CsYbS2 (P63/mmc)
functional: r²SCAN+rVV10
intraband plasma frequency: 0.58 eV
RMS Fermi velocity: 0.95 ×10⁵ m/s
interconnect figure of merit ρλ: 185 ×10⁻¹⁶ Ω m²
ω$_{p}$,min: 0.06 eV
largest principal plasma frequency: 0.71 eV
product of resistivity and electron mean free path along the most favourable axis: 125 ×10⁻¹⁶ Ω m²

AgSrBa (I4mm, no. 107)
functional: r2SCAN
intraband plasma frequency: 3.35 eV
RMS Fermi velocity: 4.70 ×10⁵ m/s
interconnect figure of merit ρλ: 21.6 ×10⁻¹⁶ Ω m²
ω$_{p}$,min: 3.01 eV
largest principal plasma frequency: 3.50 eV
product of resistivity and electron mean free path along the most favourable axis: 19.0 ×10⁻¹⁶ Ω m²

Al$_{3}$PtNi$_{2}$Zr$_{3}$ (P$\bar{6}$2m, no. 189)
functional: r2SCAN
intraband plasma frequency: 3.24 eV
RMS Fermi velocity: 2.95 ×10⁵ m/s
interconnect figure of merit ρλ: 15.4 ×10⁻¹⁶ Ω m²
ω$_{p}$,min: 2.50 eV
largest principal plasma frequency: 4.36 eV
product of resistivity and electron mean free path along the most favourable axis: 8.88 ×10⁻¹⁶ Ω m²

Sc4Co3Ni (P4/mmm)
functional: r2SCAN
intraband plasma frequency: 4.55 eV
RMS Fermi velocity: 5.92 ×10⁵ m/s
interconnect figure of merit ρλ: 14.7 ×10⁻¹⁶ Ω m²
ω$_{p}$,min: 4.51 eV
largest principal plasma frequency: 4.57 eV
product of resistivity and electron mean free path along the most favourable axis: 14.6 ×10⁻¹⁶ Ω m²

Sn$_{2}$Pt$_{5}$Ca (Immm, no. 71)
functional: r2SCAN
intraband plasma frequency: 3.71 eV
RMS Fermi velocity: 5.49 ×10⁵ m/s
interconnect figure of merit ρλ: 22.4 ×10⁻¹⁶ Ω m²
ω$_{p}$,min: 2.69 eV
largest principal plasma frequency: 4.89 eV
product of resistivity and electron mean free path along the most favourable axis: 12.9 ×10⁻¹⁶ Ω m²

Zn$_{2}$NiV (P4/mmm, no. 123)
functional: r2SCAN
intraband plasma frequency: 3.12 eV
RMS Fermi velocity: 4.58 ×10⁵ m/s
interconnect figure of merit ρλ: 24.7 ×10⁻¹⁶ Ω m²
ω$_{p}$,min: 2.63 eV
largest principal plasma frequency: 3.33 eV
product of resistivity and electron mean free path along the most favourable axis: 20.9 ×10⁻¹⁶ Ω m²

Nb10Ge6P (P-31m)
functional: r2SCAN
intraband plasma frequency: 2.62 eV
RMS Fermi velocity: 2.94 ×10⁵ m/s
interconnect figure of merit ρλ: 23.3 ×10⁻¹⁶ Ω m²
ω$_{p}$,min: 2.61 eV
largest principal plasma frequency: 2.64 eV
product of resistivity and electron mean free path along the most favourable axis: 22.2 ×10⁻¹⁶ Ω m²

IrRh$_{2}$Ge$_{4}$ (C2/m, no. 12)
functional: r2SCAN
intraband plasma frequency: 3.86 eV
RMS Fermi velocity: 5.37 ×10⁵ m/s
interconnect figure of merit ρλ: 18.6 ×10⁻¹⁶ Ω m²
ω$_{p}$,min: 2.63 eV
largest principal plasma frequency: 5.39 eV
product of resistivity and electron mean free path along the most favourable axis: 10.5 ×10⁻¹⁶ Ω m²

LaMg2In (F-43m)
functional: r2SCAN
intraband plasma frequency: 3.33 eV
RMS Fermi velocity: 6.00 ×10⁵ m/s
interconnect figure of merit ρλ: 28.1 ×10⁻¹⁶ Ω m²

Pt$_{4}$PdW (Pmmm, no. 47)
functional: r2SCAN
intraband plasma frequency: 5.35 eV
RMS Fermi velocity: 4.94 ×10⁵ m/s
interconnect figure of merit ρλ: 9.25 ×10⁻¹⁶ Ω m²
ω$_{p}$,min: 3.25 eV
largest principal plasma frequency: 7.40 eV
product of resistivity and electron mean free path along the most favourable axis: 5.09 ×10⁻¹⁶ Ω m²

Ag$_{2}$RuY$_{2}$ (I4/mmm, no. 139)
functional: r2SCAN
intraband plasma frequency: 3.65 eV
RMS Fermi velocity: 5.19 ×10⁵ m/s
interconnect figure of merit ρλ: 20.8 ×10⁻¹⁶ Ω m²
ω$_{p}$,min: 3.34 eV
largest principal plasma frequency: 4.20 eV
product of resistivity and electron mean free path along the most favourable axis: 19.3 ×10⁻¹⁶ Ω m²

Zr$_{3}$C$_{2}$N (I4/mmm, no. 139)
functional: r2SCAN
intraband plasma frequency: 5.32 eV
RMS Fermi velocity: 8.28 ×10⁵ m/s
interconnect figure of merit ρλ: 14.6 ×10⁻¹⁶ Ω m²
ω$_{p}$,min: 5.28 eV
largest principal plasma frequency: 5.34 eV
product of resistivity and electron mean free path along the most favourable axis: 14.4 ×10⁻¹⁶ Ω m²